ordered Sc0.5In0.5N [R-3m]
functional: revPBE
formation energy: -0.8 eV atom⁻¹

TiGe2O6 [C2], +1.5% axial strain in the [001] direction
functional: DFT-PBEsol
distance from germanium to the furthest atom in its first coordination sphere: 1.761 Å
average transverse strain: -0.206 %

hcp Co [P63/mmc]
functional: DFT-PBEsol
unit cell dimension a: 2.454 Å
unit-cell parameter c: 3.961 Å
mass density: 9.471 g cm⁻³
avg. NN distance r_NN: 2.435 Å
expt.: a = 2.507, c = 4.069 Å (ε (hexagonal)), density = 8.9 g/cm³ (α, hcp, 293 K)

ScInAl2O6 [P-3m1], +2% axial strain in the [11-20] direction
functional: DFT-PBEsol
average transverse strain: -0.650 %

LuMn2Si2 [I4/mmm]
functional: DFT-PBEsol
formation energy: -0.7 eV atom⁻¹

ordered SnGe0.5Si1.5N4 [Pm], (001) plane strained biaxially by +1%
functional: DFT-PBEsol
volume: 13 Å³/atom

ordered Ba0.5Sr0.5ZrO3 [Amm2], +1% [001] uniaxial strain, lateral dimensions fixed
functional: HSE06@PBE
calculated minimum direct band gap: 5.447 eV

KCrCl3 [Pm-3m]
functional: DFT (r2SCAN)
density of electronic states g(E) within roughly 0.2 eV on either side of the Fermi level: 0.149 states/eV per atom
spin polarization ratio near the Fermi energy: 100 %
maximum atom-resolved spin moment: 3.788 Bohr magnetons